bare Cu(111) surface, reaction AlMe2(OiPr) → AlMe(OiPr)* + Me* (AlMe2(OiPr) = isopropoxodimethylaluminium) at a full inhibitor layer of acetylacetone (enol) (bound by Hacac → C5H7O2* + ½ H2; 2.7 per nm²), A = 1.48 nm² per cell | rev-vdW-DF2//r2SCAN+rVV10 (remark: not checked against measurements; the inhibitors move aside, over an unknown barrier) | adsorbed-product state energy with respect to the isolated reactants: -1.09 eV
Al3Sc in Pm-3m, freestanding 1.02 nm (100) film, conduction along [010] at 300 K, ordered array of 6 nitrogen adatoms per nm² on the upper face of 5 atomic layers ending in aluminum on both sides | RPBE on rescaled r2SCAN geometries (remark: not checked against measurements) | ballistic conductance normalised to width: 5.68 G₀/nm | specific ballistic conductance G_b/A: 0.425 ×10¹⁵ S/m² | bulk-normalized ballistic conductance per area: 0.741 | electrical conductivity normalized to the bulk value for the same constant relaxation time: 0.532 | ballistic conductance ratio G/G_clean (same crystallographic direction): 0.789
the aqueous cleavage of the Si-Si bond of SiHF2-SiH3 (a cluster model of silicon) by HF, 3 further explicit waters, etchant at 1 mol/L, associative path | DLPNO-CCSD(T)/CBS//B3LYP-D4 plus ωB97M-V/SMD solvation (remark: this method missed its lab check) | Gibbs free energy barrier at 25 °C (largest rise from the reactants or any preceding minimum): 86.0 kJ/mol | per-bond log10 TST rate (rate in s⁻¹) for 1 M etchant at T = 25 °C: -2.3
amorphous HfO2 with 6.7 OH/nm², reaction OH* + triazole → C2H2N3* + H2O (triazole = 1,2,4-triazole), A = 1.19 nm² per cell | r2SCAN+rVV10 (remark: this method missed its lab check on barriers; a lower path may exist; one patch of a glass that a learned potential made) | E_a from the adsorbed state: 0.68 eV | transition-state energy relative to the separated reactants: -0.83 eV
gaseous Ge(NH2)2, name: diamidogermanium | binary-encounter-Bethe (BEB) theory on Hartree-Fock orbitals with an ωB97M-V threshold (remark: not checked against measurements; its ionization threshold is unsure) | electron-impact total ionization cross section (TICS) at 70 eV: 8.67 Å² | electron-impact total ionization cross section (TICS) at 100 eV: 8.32 Å² | electron-impact total ionization cross section (TICS) at 200 eV: 6.48 Å² | electron-impact total ionization cross section (TICS) at 500 eV: 3.75 Å² | electron-impact total ionization cross section (TICS) at 1000 eV: 2.26 Å²
SiH2CH3 adsorbate on NbSi2(10-12), Si-terminated | rev-vdW-DF2 (remark: this method missed its lab check) | energy of formation from CH4(g), SiH4(g) and H2(g): -0.85 eV
gas-phase formation of Ta(SiHCl2)I4 and HI from TaI5 and SiH2Cl2 by silylation | ωB97M-V//ωB97X-D3(BJ) (remark: not checked against measurements) | enthalpy of reaction at 298 K: 83.1 kJ/mol | ΔG of reaction at 100 °C and 1 bar: 88.2 kJ/mol | ΔG of reaction at 200 °C and 1 bar: 89.7 kJ/mol | ΔG of reaction at 300 °C and 1 bar: 91.1 kJ/mol | ΔG of reaction at 400 °C and 1 bar: 92.5 kJ/mol
rock-salt TiN in Fm-3m, vacancy of N | r²SCAN (remark: not checked against measurements) | isotropic elastic dipole (positive for lattice expansion): -0.9 eV